Simulation summary

* alpha-Al2O3, Co_Al defect, with 1 × 10²⁰ cm⁻³ of charge-neutral defects: HSE06 (partly with r2SCAN force constants) + T-matrix and Boltzmann transport (remark: the same calculation in r2SCAN missed its lab check) average defect scattering rate of 2 THz phonons from the force-constant difference alone 0.052 ns⁻¹, average defect scattering rate of 3 THz phonons from the force-constant difference alone 0.28 ns⁻¹, average defect scattering rate of 4 THz phonons from the force-constant difference alone 0.89 ns⁻¹, average defect scattering rate of 6 THz phonons from the force-constant difference alone 4.7 ns⁻¹, average defect scattering rate of 8 THz phonons from the force-constant difference alone 15 ns⁻¹, average defect scattering rate of 12 THz phonons from the force-constant difference alone 35 ns⁻¹
* amorphous InGaZnO4, O atom (bonded to 2 In and 2 Zn; 2.70 Å from the defect) at an O vacancy (charge 0; the missing O was bonded to 3 In and 1 Zn; nearest metals In at 1.7 Å, Zn at 1.7 Å, In at 2.3 Å, In at 2.6 Å and Ga at 3.6 Å): LAK on r2SCAN geometries (remark: such values missed their lab check; a learned potential made the glass; the sign means little, as η is near 1) ¹⁷O quadrupolar coupling constant C_Q 1.93 MHz
* reaction Rh(acac)(CO)* → Rh(acac)* + CO* on Rh(211), acac: acetylacetonate: r2SCAN+rVV10//rev-vdW-DF2 (remark: this method puts whole depositions too far uphill; the slab's lower magnetic state isn't used) reaction energy E_rxn, non-interacting separate adsorbates -0.25 eV
* bimolecular gas-phase abstraction step CH3 + TaF5 → CH3F + TaF4: PBE0-D3(BJ)//ωB97X-D3(BJ) (remark: the same calculation in ωB97M-V missed its lab check on activation energies; strong spin-orbit coupling is left out) activation enthalpy at 298 K relative to the separated reactants on the doublet surface 133.5 kJ mol⁻¹
* Al3Sc (space group Pm-3m, #221), B_Al defect: PBEsol + defect scattering theory (remark: not checked against measurements) residual resistivity per atomic percent in the dilute limit 6.54 μΩ cm per at.%
* CuAl2 (space group I4/mcm, #140), unsupported 0.99-nm-thick nanosheet with (110) faces, made, 9 atomic planes, both surfaces truncated at the Al plane 1.35 Å above the next Al plane, ordered array of 4.9 N adatoms per nm² on the upper surface: PBEsol on rescaled r2SCAN geometries (remark: this method missed its lab check on elements' work functions) mean work function φ (upper and lower surfaces) 4.43 eV
* the (20-25) twin boundary in WC-type TaN: r²SCAN min. N-N interatomic distance, d_min 2.48 angstrom, minimum N-Ta distance 2.08 angstrom, min. Ta-Ta interatomic distance, d_min 2.78 angstrom
* GaAs (space group F-43m, #216), uniaxial tension along [100] superimposed on a constant hydrostatic tensile stress of 2 GPa, other stress components relaxed, stress and strain relative to the hydrostatic state: r²SCAN lateral strain normal to both the tensile axis and [010] at 30% elongation -4.0 %, lateral strain normal to both the tensile axis and [010] at 32.5% elongation -4.2 %, lateral strain normal to both the tensile axis and [010] at 35% elongation -4.6 %, lateral strain normal to both the tensile axis and [010] at 37.5% elongation -5.5 %